4H-silicon carbide (P63mc), vacancy on Si's site, 4H polytype, quasi-cubic (k) Si site, charge +2, no free-carrier scattering, averaged over directions; PBEsol (partly with r²SCAN force constants) + T-matrix and Boltzmann transport (remark: the same calculation in r2SCAN missed its lab check on dopants that give free carriers; the defect's scattering is probably a little low; the change in the bonds probably reaches beyond the atoms calculated; rough, as it's largely extrapolated to long waves; rough, as its electronic state depends on the k-points; a lower structure may have been missed; this charge state may not be the stable one; sensitive to a small gap between the defect's levels); lattice thermal conductivity at 300 K (1e21 defects/cm³): 42.7 W/(m K)